We ran HSE06 on Tl2LuSc5Te10 (Pm) (temperature: 300) and found that its κ_L,c (300 K, BTE, HSE06) is 0.22 W m-1 K-1. When Co2Al4O9 (P-3c1) (temperature: 300) is calculated with HSE06, the κ_L,c (300 K, BTE, HSE06) is 35.31 W m-1 K-1. We ran HSE06 on PoTe3O12 (R-3) (temperature: 300) and found that its κ_L,c (300 K, BTE, HSE06) is 44.05 W m-1 K-1. When aluminum nitride (temperature: 300, grain: 20) is calculated with HSE06, the κ_L,c (300 K, BTE, HSE06) is 312.06 W m-1 K-1. Measurements on AlN (P63mc) find a thermal conductivity of 2.85 W/(cm K) (2H). When disilicon dinitride oxide (Pbcn) (temperature: 300) is calculated with HSE06, the κ_L,c (300 K, BTE, HSE06) is 78.61 W m-1 K-1. When SrIr2O4 (Pnma) (temperature: 300) is calculated with HSE06, the κ_L,c (300 K, BTE, HSE06) is 16.91 W m-1 K-1. When Y2O2Se (P-3m1) (temperature: 300) is calculated with HSE06, the κ_L,c (300 K, BTE, HSE06) is 12.86 W m-1 K-1. When zinc-blende gallium(III) nitride (F-43m) (temperature: 300, grain: 2) is calculated with HSE06, the κ_L,c (300 K, BTE, HSE06) is 226.42 W m-1 K-1. Experiment gives GaN (P63mc) a thermal conductivity of 2 W/(cm K) (single crystal, 1e+18 carriers per cm³, along c, 298 K, n-type, laser flash). We ran HSE06 on Ti4TeO11 (P-1) (temperature: 300) and found that its κ_L,c (300 K, BTE, HSE06) is 2.76 W m-1 K-1. We ran HSE06 on Zn2SiS2 (R3m) (temperature: 300) and found that its κ_L,c (300 K, BTE, HSE06) is 18.46 W m-1 K-1. When SrCu2O2 (I41/amd) (temperature: 300) is calculated with HSE06, the κ_L,c (300 K, BTE, HSE06) is 2.55 W m-1 K-1. We ran HSE06 on cristobalite-type phosphorus oxynitride (I212121) (temperature: 300) and found that its κ_L,c (300 K, BTE, HSE06) is 46.83 W m-1 K-1.